Calculations on CH3CHO adsorbed on Co/Si-terminated CoSi2(110) with detailed balance with unit sticking on rev-vdW-DF2 (remark: this method missed its lab check on binding energies) yield a log10 of the desorption rate constant in s⁻¹ (200 °C) of 0.4, a log10 of the desorption rate constant in s⁻¹ (300 °C) of 3.4 and a log10 of the desorption rate constant in s⁻¹ (400 °C) of 5.5.
With detailed balance with unit sticking on rev-vdW-DF2, we obtain for SiCl₃N(CH₃)₂ on the silicon-terminated (021) surface of C49-phase TiSi₂ (lattice parameters a < c < b) (remark: this method missed its lab check on binding energies) a log10 of the desorption rate constant in s⁻¹ (200 °C) of 11.0, a log10 of the desorption rate constant in s⁻¹ (300 °C) of 12.1 and a log10 of the desorption rate constant in s⁻¹ (400 °C) of 12.9.
With detailed balance with unit sticking on rev-vdW-DF2, we obtain for AlH₂(acac) on IrAl(110) terminated by both Al and Ir (acac: acetylacetonate) (remark: this method missed its lab check on binding energies; a bond is so stretched that an adsorbate may be little more than its pieces) a log10 of the desorption rate constant in s⁻¹ (200 °C) of -20.6, a log10 of the desorption rate constant in s⁻¹ (300 °C) of -13.9 and a log10 of the desorption rate constant in s⁻¹ (400 °C) of -9.3.
With detailed balance with unit sticking on rev-vdW-DF2, we obtain for the CH₂CH₂CH₂CH₂CHCH ring adsorbed on Cu(111) (remark: this method missed its lab check on binding energies) a log10 of the desorption rate constant in s⁻¹ (200 °C) of 10.0, a log10 of the desorption rate constant in s⁻¹ (300 °C) of 11.0 and a log10 of the desorption rate constant in s⁻¹ (400 °C) of 11.7.
With detailed balance with unit sticking on rev-vdW-DF2, we obtain for AlI₃ on Al-terminated Al₃Ti(110) (remark: this method missed its lab check on binding energies; some starts fell apart, so it may be short-lived) a log10 of the desorption rate constant in s⁻¹ (200 °C) of -8.1, a log10 of the desorption rate constant in s⁻¹ (300 °C) of -3.8 and a log10 of the desorption rate constant in s⁻¹ (400 °C) of -0.8.
With detailed balance with unit sticking on rev-vdW-DF2, we obtain for HI* on Co/Si-terminated CoSi(100) (remark: this method missed its lab check on binding energies) a log10 of the desorption rate constant in s⁻¹ (200 °C) of 7.2, a log10 of the desorption rate constant in s⁻¹ (300 °C) of 8.4 and a log10 of the desorption rate constant in s⁻¹ (400 °C) of 9.3.
With detailed balance with unit sticking on r2SCAN+rVV10//rev-vdW-DF2, we obtain for Ru(cod)(CO)3 adsorbed on Ru(0001) (cod: 1,5-cyclooctadiene) (remark: the same calculation in rev-vdW-DF2 missed its lab check on binding energies; a ligand is bound by another atom than usual) a log10 of the desorption rate constant in s⁻¹ (200 °C) of -30.4, a log10 of the desorption rate constant in s⁻¹ (300 °C) of -21.5 and a log10 of the desorption rate constant in s⁻¹ (400 °C) of -15.3.
Calculations on MoO₂F/Mo(111) with detailed balance with unit sticking on rev-vdW-DF2 (remark: this method missed its lab check on binding energies) yield a log10 of the desorption rate constant in s⁻¹ (200 °C) of -50.9, a log10 of the desorption rate constant in s⁻¹ (300 °C) of -38.7 and a log10 of the desorption rate constant in s⁻¹ (400 °C) of -30.1.